Calculated properties

r²SCAN molecular dynamics run on ordered Si0.5Ge0.5 [No. 216], Si primary knock-on atom (PKA), 10.9 eV PKA bonded to 4 Ge, 144-atom supercell, 0 K, recoil along [0.34 0.92 -1], 49° from the direction to a bonded neighbor, impact parameter 1.0 Å relative to the Si atom 3.8 Å ahead, single trajectory finished: final N_vac(Ge) = 0.00, final N_vac(Si) = 1, residual misplaced atom count (interstitial, shifted or anti-site) = 1, number of same-species replacements = 0.00, distance between the initial and final positions of the primary knock-on atom (PKA) = 4.7 Å